First-principles data

Formula; Space group; Case; Method; Remark; Result
TiVC2; R-3m; -; PBEsol; -; "density of states within about 0.2 eV of the Fermi energy 0.401 states/eV per atom; average vF 4.229 10⁵ m/s; orientationally averaged unscreened plasma frequency 4.761 eV; free-carrier plasma energy in the ab plane 4.694 eV; bare c-axis plasma frequency ωp,c 4.892 eV; ρ0λ averaged over transport directions 10.41 10⁻¹⁶ Ω m²"
W5Cu; P4/mmm; -; TM; doubtful: it includes the strain energy of another functional's geometry; heat of formation 0.2 eV atom⁻¹
Zr₃S₅Te; P3m1; at 6 GPa; r2SCAN+D3(BJ)-ATM; -; average volume per atom 21 A^3/atom
La₆InAgZn₄; I4/mmm; +2.4% uniaxial deformation along [001]; vdW-DF2; -; average volume per atom 30 A^3/atom
SrMg₆Al₂; P4/mmm; -; LDA; -; density of states within about 0.2 eV of the Fermi energy 0.418 states/eV per atom
TiRh₅; Cmmm; at 5 GPa; r2SCAN; -; "unit cell dimension a 3.781 Å; cell parameter along the b axis 11.42 Å; unit-cell parameter c 3.790 Å; density ρ 11.41 g/cc; mean NN distance 2.667 Å; distance from titanium to the closest atom in its first coordination shell 2.662 Å"
Li₂ScRhO₄; P2/m; -; optB88-vdW; -; conduction-band effective mass 1.17 m_e
YScIrNi; F-43m; -; PBEsol; -; Debye temperature from elastic wave velocities 276.9 K
Ti₃InSi₂; P4/mmm; cell parameters taken from Ti₃InAl₂; HISS; -; density of states within about 0.2 eV of the Fermi energy 0.360 states/eV per atom
Pt₄Ni₃PdSi₄; I4̄2m; -; PBEsol; -; "longitudinal sound speed in the polycrystalline material 5.057 km s⁻¹; aggregate shear-wave velocity VS 2.338 km s⁻¹; Debye temperature from elastic wave velocities 333.5 K"
CoNi₃Cu₂In₂; Fmmm; -; PBEsol; -; "polycrystalline Poisson's ratio ν (Hill average) 0.327; longitudinal sound speed in the polycrystalline material 5.081 km s⁻¹; aggregate shear-wave velocity VS 2.576 km s⁻¹; Debye temperature from elastic wave velocities 368.0 K"
CdB₂GeO₆; R3̄; -; r2SCAN; -; static dielectric constant ε0 9
Ba₂NiAuAs₂; P6̄m2; -; PET-OMat-S (machine-learned potential); -; "elastic constant C44 23.69 GPa; polycrystalline Poisson's ratio ν (Hill average) 0.308; longitudinal sound speed in the polycrystalline material 3.590 km s⁻¹; aggregate shear-wave velocity VS 1.889 km s⁻¹; Debye temperature from elastic wave velocities 210.8 K"
In₄NAs₃; Amm2; -; r2SCAN; -; lowest zone-center optical phonon frequency (negative if imaginary) 39.22 cm⁻¹
Sn2PbSi; R3m; on the lattice of Sn2GeSi; LDA; -; density of states within about 0.2 eV of the Fermi energy 0.136 states/eV per atom
HgZnCdSe₃; Cc; -2% uniaxial deformation along [010]; PET-OMat-S (machine-learned potential); -; average volume per atom 28 A^3/atom